[HSE06] Ga3AlP4 (P-43m), Mn on Ga's site, an ordered alloy (remark: this method missed its lab check): q_min (lowest stable charge state) = -1 e
[DD-RSH-CAM] HfZrO4 (P-1), W on Hf's site, an ordered alloy (remark: the carriers may be the host's own; a charge may not be stable): q_min (lowest stable charge state) = -4 e
[r²SCAN with HSE06 band edges] rhombohedral aluminum trifluoride, Al-site Mo (remark: a further charge may be stable; a charge may not be stable): q_min (lowest stable charge state) = -2 e
[HSE06] ferroelectric LN (R3c), Pt interstitial defect (remark: a lower state may be missing; a further charge may be stable; this method missed its lab check): q_min (lowest stable charge state) = -2 e
[DD-RSH-CAM] Si2CN4 (Aea2), Cd on Si's site (remark: a further charge may be stable; the carriers may be the host's own; a charge may not be stable): q_min (lowest stable charge state) = -4 e
[HSE06] ordered In0.5Al0.5P (P-4m2), Al-site W: q_min (lowest stable charge state) = -1 e
[DD-RSH-CAM] B3 aluminium antimonide, Al-site Ir: q_min (lowest stable charge state) = -2 e
[r²SCAN with HSE06 band edges] tetragonal barium titanium oxide, Ba-site Ce (remark: the perfect host is probably unstable at 0 K; a lower state may be missing; a further charge may be stable; not checked against measurements): q_min (lowest stable charge state) = 0.00 e
[r²SCAN with HSE06 band edges] rhombohedral yttrium oxide fluoride (R-3m), Cr interstitial defect (remark: a lower state may be missing; a further charge may be stable; the carriers may be the host's own; a charge may not be stable): q_min (lowest stable charge state) = -2 e
[r²SCAN+rVV10 with HSE06 band edges] zinc-blende ZnTe, Pt interstitial defect (remark: a lower state may be missing; a charge may not be stable): q_min (lowest stable charge state) = -2 e